Formula; Symmetry; Case; Functional; Remark; Result
monoclinic P21/c HfO₂ with 6.25% cation-site Cr doping and 1.56% of O sites vacant for charge compensation; -; stress-free, one quasi-random Hf30Cr2O63 cell; r²SCAN+rVV10; -; "mean Cr charge state from Bader partitioning, positive for electron loss 1.87 e; mean Hf charge state from Bader partitioning, positive for electron loss 2.72 e; mean O charge state from Bader partitioning, positive for electron loss -1.35 e"
Ir; Fm3̄m; vacancy-mediated jump of one Re solute atom into an adjacent vacant Ir site, 2.72 Å jump with fractional vector 0, 0.5, 0.5; PBEsol + a wind-force scattering model; "the same calculation in r2SCAN missed its lab check; not relaxed in its magnetic state; its sign is often wrong in transition metals"; electron-wind coefficient K = Z*_wind ρ for current along the jump (negative for a push along the electron flow) 163 μΩ-cm